Simulation summary

## LaAuSi in I41md
PBEsol with the coupling to phonons results
γ: 9.24 mJ/(mol K²)

## Li2RhH3 in Immm, orthorhombic
PBEsol with the coupling to phonons results
γ: 2.58 mJ/(mol K²)

## TiP-type HfP
PBEsol with the coupling to phonons results
γ: 1.51 mJ/(mol K²)

## TcBe2 in P63/mmc, hexagonal
PBEsol with the coupling to phonons results
γ: 4.19 mJ/(mol K²)

## YZrAs2 in R-3m, rhombohedral
PBEsol with the coupling to phonons results
γ: 6.20 mJ/(mol K²)

## D022 TiAl3 in I4/mmm
PBEsol with the coupling to phonons results
γ: 4.60 mJ/(mol K²)

## Li2AgSn in F-43m, cubic
PBEsol with the coupling to phonons results
γ: 3.30 mJ/(mol K²)

## MnP-type ZrTe
PBEsol with the coupling to phonons results
γ: 2.67 mJ/(mol K²)

## LaRhP in P63/mmc, hexagonal
PBEsol with the coupling to phonons results
γ: 17.29 mJ/(mol K²)

## LiMg2Pt in Fm-3m, cubic
PBEsol with the coupling to phonons results
γ: 4.50 mJ/(mol K²)

## CaLaSb in I4/mmm, tetragonal
PBEsol with the coupling to phonons results
γ: 5.70 mJ/(mol K²)

## ullmannite-type PdSbS in P213
PBEsol with the coupling to phonons results
γ: 5.13 mJ/(mol K²)